Calculated properties

r2SCAN gives V(In)-Si(Ga) in InGaZnO₄ (indium gallium zinc oxide) in No. 10 (with an ordered cation distribution, In sublattice site surrounded by 6 O at 2.19 Å on average, net spin moment 2 μB when the charge is 0 and 1 μB when it is -1) (remark: one charge is never the lowest (negative U); the same atoms are lower as another defect; such values missed their lab check) a 1D effective phonon energy ħΩ, charge 0, 0/-1 CCD of 22 meV, a reorganisation energy λ for q = -1, starting at the q = 0 equilibrium geometry of 0.42 eV, a Huang–Rhys factor for lattice relaxation after the charge-state change 0 → -1, evaluated in charge state -1 of 10, a 1D effective phonon energy ħΩ, charge -1, 0/-1 CCD of 25 meV and a full width at half maximum of the emission band at 0 K for electron capture at charge 0 of 0.36 eV.

r2SCAN gives the Ir(Zr) defect in monoclinic zirconium(IV) oxide in No. 14 (spin magnetic moments of 4 and 3 μB in charge states +3 and +2, respectively) (remark: the spin is unsure; one charge would lose its carrier to a band; such values missed their lab check) a 1D effective phonon energy ħΩ, charge +3, +3/+2 CCD of 29 meV, a reorganisation energy λ for q = +2, starting at the q = +3 equilibrium geometry of 0.95 eV, a Huang–Rhys factor for lattice relaxation after the charge-state change +3 → +2, evaluated in charge state +2 of 22, a 1D effective phonon energy ħΩ, charge +2, +3/+2 CCD of 36 meV and a full width at half maximum of the emission band at 0 K for electron capture at charge +3 of 0.52 eV.

r2SCAN gives the N(O) defect in hafnon (hafnium(IV) silicate) (spin magnetic moments of 1 and 2 μB in charge states +4 and +3, respectively) (remark: it has rearranged away from the named sites; the same atoms are lower as another defect; one charge is never the lowest (negative U); the spin is unsure; one vibration describes it poorly; such values missed their lab check) a 1D effective phonon energy ħΩ, charge +4, +4/+3 CCD of 61 meV, a Huang–Rhys factor for lattice relaxation after the charge-state change +4 → +3, evaluated in charge state +3 of 6.3, a 1D effective phonon energy ħΩ, charge +3, +4/+3 CCD of 53 meV and a full width at half maximum of the emission band at 0 K for electron capture at charge +4 of 0.42 eV.

r2SCAN gives Oᵢ-Hᵢ in monoclinic gallium sesquioxide (spin magnetic moments of 1 and 0 μB in charge states +2 and +1, respectively) (remark: the pair isn't bound at some charges; such values missed their lab check) a 1D effective phonon energy ħΩ, charge +2, +2/+1 CCD of 26 meV, a reorganisation energy λ for q = +1, starting at the q = +2 equilibrium geometry of 1.54 eV, a Huang–Rhys factor for lattice relaxation after the charge-state change +2 → +1, evaluated in charge state +1 of 36, a 1D effective phonon energy ħΩ, charge +1, +2/+1 CCD of 39 meV and a full width at half maximum of the emission band at 0 K for electron capture at charge +2 of 0.59 eV.

HISS gives the Mn(Ti) defect in rutile (titanium(IV) oxide) (spin magnetic moments of 4 and 3 μB in charge states +1 and 0, respectively) (remark: the same atoms are lower as another defect; depends on the cell's size; such values missed their lab check) a 1D effective phonon energy ħΩ, charge +1, +1/0 CCD of 36 meV, a reorganisation energy λ for q = 0, starting at the q = +1 equilibrium geometry of 1.36 eV, a Huang–Rhys factor for lattice relaxation after the charge-state change +1 → 0, evaluated in charge state 0 of 33, a 1D effective phonon energy ħΩ, charge 0, +1/0 CCD of 37 meV and a full width at half maximum of the emission band at 0 K for electron capture at charge +1 of 0.56 eV.